When YAu2Ge2 (I4/mmm) (at 6 GPa) is calculated with r2SCAN, the density of states within about 0.2 eV of the Fermi level is 0.220 states/eV per atom.

We ran LDA (VWN) on AgAuIn4 (P2/m) (on the lattice of AuAgSn4) and found that its density of states within about 0.2 eV of the Fermi level is 0.379 states/eV per atom.

When WRu2Ir (P4/mmm) is calculated with r2SCAN, the density of states within about 0.2 eV of the Fermi level is 0.659 states/eV per atom, the mean Fermi velocity is 5.053 10⁵ m/s, the Drude plasma energy (mean over directions) is 6.239 eV, the Drude plasma energy (in the basal plane) is 6.284 eV, the Drude plasma energy (along c) is 6.150 eV and the resistivity times mean free path, ρλ (mean over directions) is 7.653 10⁻¹⁶ Ω m².

When Al4PtRh3 (Pmmm) is calculated with PBEsol, the density of states within about 0.2 eV of the Fermi level is 0.270 states/eV per atom.

When Ca2CuZn3 (R-3m) is calculated with PBEsol, the density of states within about 0.2 eV of the Fermi level is 0.546 states/eV per atom, the shear modulus (Hill average) is 30.39 GPa, the Young's modulus (Hill average) is 77.85 GPa, the elastic constant C11 is 101.7 GPa, the elastic constant C12 is 37.80 GPa and the elastic constant C13 is 37.67 GPa.

When Ca3La2 (R-3m) is calculated with r²SCAN+SOC, the density of states within about 0.2 eV of the Fermi level is 1.217 states/eV per atom.

When PtV5 (Cmmm) is calculated with v2-sregTM, the density of states within about 0.2 eV of the Fermi level is 0.848 states/eV per atom.

We ran HSE06 on CN3Ta3Ti (Pm) and found that its density of states within about 0.2 eV of the Fermi level is 0.410 states/eV per atom.